Calculated properties

Formula & Space group & Method & Result \\
\hline
gadolinium polonide & P$\bar{6}$m2, No. 187 & r2SCAN+rVV10 & average Bader volume of Gd 23.2 Å3; average Bader volume of Po 41.1 Å3 \\
Ca$_{2}$TaWO$_{6}$ & P2$_{1}$/m, No. 11 & r2SCAN+U & average Bader volume of Ca 11.6 Å3; average Bader volume of Ta 9.0 Å3; average Bader volume of W 12.9 Å3; average Bader volume of O 13.0 Å3 \\